Computed values

* rhombohedral elemental antimony, -1% biaxial strain in the (11-20) plane: HSE06 hybrid DFT computed band gap 0.0 eV [lab value: unstrained Sb (amorphous): band gap = 0.1 eV]